When K5Cr8S16 (R-3m) is calculated with r2SCAN, the enthalpy of formation is -1.1 eV/atom. We ran r2SCAN+U on W9PoO30 (P1) and found that its enthalpy of formation is -2.0 eV/atom. When AsNdOZn (No. 166) is calculated with r2SCAN, the enthalpy of formation is -2.0 eV/atom. We ran HSE06 on HfSnO3 (R-3) and found that its enthalpy of formation is -2.6 eV/atom. We ran r2SCAN+rVV10 on ClLaO5ScSrY (No. 54) and found that its enthalpy of formation is -3.6 eV/atom. When SrLaPSe (P4/mmm) is calculated with r2SCAN, the enthalpy of formation is -2.0 eV/atom. We ran HSE06+D3 on Se2Sn3Te3W (No. 7) and found that its enthalpy of formation is -0.4 eV/atom. We ran r2SCAN+U on BNiO3 (No. 148) and found that its enthalpy of formation is -1.8 eV/atom. We ran r2SCAN+rVV10 on AgAu2TaTe4 (No. 112) and found that its enthalpy of formation is -0.2 eV/atom. We ran r2SCAN on AgSnY (No. 216) and found that its enthalpy of formation is -0.6 eV/atom. When La7O12Sb (No. 148) is calculated with r2SCAN+rVV10, the enthalpy of formation is -3.4 eV/atom. When Ir2W (No. 63) is calculated with r2SCAN, the enthalpy of formation is -0.3 eV/atom.